Computed values

Si₂N₂O in Cmc2₁, no. 36, C–B complex (CN–BSi); HSE (remark: B_Si–C_N can rearrange into a lower defect; shallow levels aren't counted); min. stable charge state: -2 e
(111) L21 Pd₂ZrIn surface, terminated by a half-occupied layer of In over Pd; r²SCAN; isotropic surface stress f (tensile positive): 1.7 N/m
monoclinic ZrO2 in P21/c, Ni on Zr's site; r²SCAN with HSE06 band edges; transition level (+2/0) above E_v: 0.90 eV; transition level (+2/0) below E_c: 4.31 eV; acceptor ionization energy (0/-1): 1.52 eV; acceptor level (0/-1) below E_c: 3.68 eV; double acceptor level (-1/-2) above E_v: 1.88 eV; double acceptor level (-1/-2) below E_c: 3.33 eV
ordered Hf₀.₅Zr₀.₅O₂ in Pc, no. 7, vacancy–F complex (VO–FO), an ordered alloy; PBE0; metastable acceptor ionization energy (0/-1): 5.48 eV; metastable double acceptor level (-1/-2) above E_v: 5.49 eV; metastable triple acceptor level (-2/-3) above E_v: 5.48 eV